First-principles data

α-molybdenum diboride (No. 191), (11-20)-oriented surface, 7.6 Å thick by r2SCAN meta-GGA -> surface energy 2.27 J/m²
CoAl (cobalt aluminide) (No. 166), (10-10)-oriented surface, 5.4 Å thick by DFT (PBEsol) -> surface energy 1.96 J/m²
MnP-type WP (Pnma), (100) surface, 5.8 Å film by PET-OMat-S (machine-learned potential) -> surface energy 2.12 J/m²
Fe2Ni (P-3m1), (0001) surface, 9.8 Å film by MACE-MPA-0 (machine-learned potential) -> surface energy 2.58 J/m²
ordered Ga0.4Al0.6Sb (No. 5), (100)-oriented surface, 9.7 Å thick by DFT (PBEsol) -> surface energy 0.81 J/m²
InN (indium(III) nitride), (11-20)-oriented surface, 8.8 Å thick by PET-MAD-S 1.6 (machine-learned potential) -> surface energy 1.48 J/m²
LaCo2Ge2 (No. 139), (100)-oriented surface, 6.0 Å thick by DFT-LDA (remark: doubtful: it includes the strain energy of another functional's geometry) -> surface energy 1.81 J/m²
scheelite-type lead(II) molybdate, (001)-oriented surface, 9.0 Å thick by r2SCAN meta-GGA -> surface energy 0.36 J/m²
LiGaO2 (I41/amd), (001) surface, 6.4 Å film by SevenNet-l3i5 (machine-learned potential) -> surface energy 1.00 J/m²
L12 Fe3Ni, (111)-oriented surface, 6.1 Å thick by EAM (force field) -> surface energy 1.40 J/m²
hexagonal La2O3 (P-3m1), (0001) surface, 6.2 Å film by r2SCAN meta-GGA -> surface energy 0.80 J/m²
rock-salt zirconium mononitride (No. 225), (110)-oriented surface, 9.7 Å thick by SevenNet-l3i5 (machine-learned potential) -> surface energy 2.24 J/m²